amorphous indium gallium zinc oxide with an atomic ratio of In:Ga:Zn = 3:1:1, In atom (neighbours O at 2.09, 2.11, 2.13 and 2.13 Å; nearest metal Ga at 3.39 Å; 2.12 Å from the defect) at an O vacancy (charge +1; the missing O was bonded to 3 In; nearest metals In at 2.1 Å, In at 2.1 Å, In at 2.1 Å, Ga at 3.5 Å and In at 3.8 Å) by LAK on r²SCAN geometries (remark: not checked against measurements; a learned potential made the glass; the isotropic part lacks core polarization; this form is never the stable one in HSE06) → isotropic ¹¹⁵In HFCC 448 MHz, principal value of A(¹¹⁵In) with the smallest magnitude 421 MHz, principal ¹¹⁵In hyperfine coupling constant of intermediate magnitude 426 MHz, largest-magnitude principal value of the ¹¹⁵In hyperfine tensor 496 MHz
amorphous In-Ga-Zn oxide (In:Ga:Zn = 2:1:3), In atom (neighbours O at 2.10, 2.15, 2.16, 2.24, 2.25 and 2.61 Å; nearest metal Zn at 3.07 Å; 4.89 Å from the defect) at an O vacancy (charge +1; the missing O was bonded to 1 In and 2 Zn; nearest metals In at 1.4 Å, Zn at 2.5 Å, Zn at 2.8 Å, In at 3.0 Å and Zn at 3.2 Å) by LAK on r²SCAN geometries (remark: not checked against measurements; a learned potential made the glass; the isotropic part lacks core polarization; this form is never the stable one in HSE06) → isotropic ¹¹⁵In HFCC 42.5 MHz, principal value of A(¹¹⁵In) with the smallest magnitude 41.3 MHz, principal ¹¹⁵In hyperfine coupling constant of intermediate magnitude 41.5 MHz, largest-magnitude principal value of the ¹¹⁵In hyperfine tensor 44.6 MHz